Computed values

We ran PBEsol ΔSCF on r2SCAN+rVV10 geometries on a surface Al atom (bonded to 3 N, and to Cl of the adsorbate; level with the adsorbate-free surface's top heavy atom; Al-N 1.84 to 1.92 Å, Al-adsorbate Cl 2.28 Å; one of 2 alike) beside intact adsorbed ZrCl4 on bare AlN(10-10) (coverage 1.08 per nm²) (remark: its lab check passed, but had no case like this) and found that its Al 2p3/2 binding energy shift relative to the substrate peak is 1.15 eV. We ran RPBE ΔSCF on r2SCAN+rVV10 geometries on a surface Al atom (bonded to 6 Ru and 3 Al, and to 2 C and Cr of the adsorbate; 0.1 Å below the adsorbate-free surface's top heavy atom) beside reacted Cr(CO)6 (split into C5CrO5 (on Al and Ru) and CO (on Al and Ru)) on bare RuAl(110) surface (1.00 nm⁻² coverage) (remark: its lab check passed, but had no case like this; other products may be lower) and found that its Al 2p3/2 binding energy shift relative to the substrate peak is 0.64 eV. We ran r2SCAN ΔSCF on r2SCAN+rVV10 geometries on an Al atom (in C2H6AlO3; bonded to O and C, and to 3 O of the surface) of the adsorbed product of the step O-AlMe2* + O3 → O-AlMe(OOOMe)* (earlier: AlMe3 monomer binds at O-H and loses Me as CH4) on hydroxylated α-Al2O3 (0001) facet with bridge-bonded OH at a surface concentration of 15.3/nm² (0.73 nm⁻² coverage) (remark: its lab check passed, but had no case like this; the product may have lower forms) and found that its Al 2p3/2 binding energy shift relative to the substrate peak is -0.08 eV, its Al 2p3/2 core-level shift excluding final-state screening, relative to the same line of the substrate is -0.34 eV and its ΔBE_final(Al 2p3/2) vs. substrate peak is 0.26 eV. We ran r2SCAN ΔSCF on r2SCAN+rVV10 geometries on a surface Al atom (bonded to 6 Ni and 3 Al, and to 2 O of the adsorbate; 0.1 Å above the adsorbate-free surface's top heavy atom) beside reacted H2O2 (split into 2 × OH (on Al and Ni)) on bare NiAl(110) surface (1.08 nm⁻² coverage) (remark: its lab check passed, but had no case like this; other products may be lower) and found that its Al 2p3/2 binding energy shift relative to the substrate peak is 1.21 eV, its Al 2p3/2 core-level shift excluding final-state screening, relative to the same line of the substrate is 1.08 eV and its ΔBE_final(Al 2p3/2) vs. substrate peak is 0.13 eV. When an Al atom (bonded to 3 C, and to O of the surface) of intact adsorbed AlEt3 on amorphous SiO2 bearing 4.1 OH groups per square nanometer (0.69 nm⁻² coverage) is calculated with PBEsol ΔSCF on r2SCAN+rVV10 geometries (remark: not checked against measurements; one small patch, and a learned potential made the glass; the surface is metastable, as it has a lower form; at best metastable, as a reacted form is lower), the ΔBE(Al 2p3/2) relative to Al bound to 3 C in TEAl vapor is -1.28 eV.